Simulation summary

barium nickelate [P6_3mc], nickel-site gallium, on 1 of 6 sublattice sites | DFT-HSE06 (remark: doubtful: it includes the strain energy of another functional's geometry) | substitutional energy: 0.1 eV
CaMgNi2In4 intermetallic [Amm2], calcium-site barium, on 1 of 4 sublattice sites | DFT-PBEsol | substitutional energy: 0.6 eV
SrYPb6 [Fm-3m], Ag substituting for Pb, 1 in 24 | MS1 (remark: doubtful) | substitutional energy: 0.4 eV
chalcopyrite silver aluminium sulfide [I-42d], silver-site tin, on 1 of 8 sublattice sites | r²SCAN+rVV10 | substitutional energy: 2.4 eV